{"compound": "trigonal GdPdIn", "space_group": "P31m", "system": "neutral palladium monovacancy (V_Pd) (9-fold site), 27-site supercell, all Δμ = 0 relative to the elemental phases", "method": "r²SCAN", "formation energy [eV]": 2.13}
{"compound": "hexagonal CaCu2Al", "space_group": "P6_3/mmc", "system": "neutral copper monovacancy (V_Cu), 32-atom supercell", "method": "HSE", "density of states within about 0.4 eV of the Fermi level [states/eV per atom]": 0.394}
{"compound": "hexagonal PbO", "space_group": "P6_3mc", "system": "nanosheet, 2L", "experiment": "bulk PbO (phase not stated): band gap 1.9 eV (298 K)", "method": "TASK", "computed band gap [eV]": 3.27}
{"compound": "cubic Hf3TiNi4Si4", "space_group": "P-43m", "method": "GGA-PBEsol", "hole mass (harmonic mean over directions) [m_e]": 0.820, "shear modulus (Hill average) [GPa]": 95.50, "Young's modulus (Hill average) [GPa]": 240.8, "highest zone-centre vibration of the computed cell [cm⁻¹]": 360.5, "energy of mixing from TiNiSi and HfNiSi in the F-43m structure [meV/atom]": 9.555, "Poisson's ratio (Hill average)": 0.261}
{"compound": "SnSi6", "space_group": "C2/m", "system": "neutral Si interstitial, 42-atom cell", "method": "BEEF-vdW", "computed gap between filled and empty levels [eV]": 0.000}
{"compound": "orthorhombic La2MnPd3Sb4", "space_group": "C222", "system": "germanium substitutional on antimony (Ge_Sb) (site 2 of 3), sublattice concentration 1/12", "method": "r²SCAN", "remark": "not the ground state", "density of states within about 0.4 eV of the Fermi level [states/eV per atom]": 0.378, "spin polarisation near the Fermi level [%]": -6.06, "net spin moment of the cell [μB]": 13.03, "largest spin moment on one atom [μB]": 4.185}
{"compound": "Rb2NiCl5", "space_group": "I4mm", "system": "Ba substituting for Rb, 1 in 8", "method": "GGA-PBEsol", "net spin moment of the cell [μB]": 3, "largest spin moment on one atom [μB]": 0.531}
{"compound": "(100)-oriented tetragonal LaNbPO surface", "space_group": "P4/nmm", "system": "12.0 Å thin film", "method": "LDA", "work function [eV]": 3.63}
{"compound": "cubic HfWCr4", "space_group": "F-43m", "system": "copper substitutional on chromium (Cu_Cr), sublattice concentration 1/16", "method": "HSEsol", "density of states within about 0.4 eV of the Fermi level [states/eV per atom]": 0.514}
{"compound": "(010)-oriented orthorhombic KHg2AlS4 surface", "space_group": "I222", "system": "11.2 Å thin film", "method": "LDA", "ionization potential [eV]": 6.32}
{"compound": "triclinic Al6PAsSb4", "space_group": "P1", "system": "neutral interstitial phosphorus (P_i), 48-site supercell, all Δμ = 0 relative to the elemental phases", "method": "LDA", "remark": "doubtful: it includes the strain energy of another functional's geometry", "formation energy [eV]": 1.65}
{"compound": "(100)-oriented monoclinic ScCuSSe surface", "space_group": "C2/m", "system": "6.2 Å thin film", "method": "HSE", "mean distance to the nearest neighbour [Å]": 2.374, "distance between the film's outermost nuclei [Å]": 3.958, "shortest distance between two atoms [Å]": 2.235}
{"compound": "(110)-oriented cubic Nb2CrMn surface", "space_group": "Fm-3m", "system": "10.8 Å thin film", "method": "r²SCAN", "mean distance to the nearest neighbour [Å]": 2.645, "distance between the film's outermost nuclei [Å]": 8.875, "shortest distance between two atoms [Å]": 2.626}
{"compound": "(100)-oriented monoclinic Co3Ni2O8 surface", "space_group": "C2/m", "system": "8.9 Å thin film", "method": "GGA-PBEsol", "net magnetic moment [μB per atom]": 0.08}
{"compound": "Ga4TeSeS2", "system": "nanosheet", "method": "r²SCAN", "hole mass (harmonic mean over directions) [m_e]": 0.232, "highest zone-centre vibration of the computed cell [cm⁻¹]": 340.1, "energy of mixing from Ga2SeS and Ga2TeS as such sheets [meV/atom]": 8.617}
{"compound": "rhombohedral Mn2Al5", "space_group": "R-3m", "method": "r²SCAN", "density of states within about 0.4 eV of the Fermi level [states/eV per atom]": 0.375}
{"compound": "rhombohedral CaB2SiO6", "space_group": "R-3", "system": "sulfur substitutional on oxygen (S_O), 4.17% S-doped", "method": "evGW@r²SCAN", "computed widest gap near the Fermi level [eV]": 7.766, "computed gap between filled and empty levels [eV]": 7.766}
{"compound": "orthorhombic La2Ir3CuAl4", "space_group": "C222", "system": "neutral copper-on-aluminum antisite defect (Cu_Al) (site 1 of 3), 30-site supercell, all Δμ = 0 relative to the elemental phases", "method": "r²SCAN+SOC", "remark": "doubtful: it includes the strain energy of another functional's geometry", "formation energy [eV]": 1.43}
{"compound": "tetragonal Fe4Pt2Pd2GaSi2Ge", "space_group": "I4mm", "method": "LAK", "computed band gap [eV]": 0.00}
{"compound": "tetragonal V3C2", "space_group": "P4/mbm", "method": "r²SCAN", "bulk modulus [GPa]": 301}
{"compound": "tetragonal Fe4Co5", "space_group": "I4/mmm", "method": "EAM (force field)", "shear modulus (Hill average) [GPa]": 66.16, "Young's modulus (Hill average) [GPa]": 177.8, "elastic constant C11 [GPa]": 220.1, "elastic constant C12 [GPa]": 176.2, "elastic constant C13 [GPa]": 173.5, "elastic constant C33 [GPa]": 219.3}
{"compound": "Bi2InFeO6", "space_group": "R3", "system": "neutral O vacancy (4-fold site), 30-atom cell", "method": "DD-r²SCANH", "computed widest gap near the Fermi level [eV]": 1.714, "computed gap between filled and empty levels [eV]": 1.714, "net spin moment of the cell [μB]": 15, "largest spin moment on one atom [μB]": 4.185}
{"compound": "tetragonal Be4B", "space_group": "P4/nmm", "method": "HSE12s", "density of states within about 0.4 eV of the Fermi level [states/eV per atom]": 0.071}
{"compound": "tetragonal CaAg2Zn2", "space_group": "I4/mmm", "method": "r²SCAN", "density of states within about 0.4 eV of the Fermi level [states/eV per atom]": 0.411}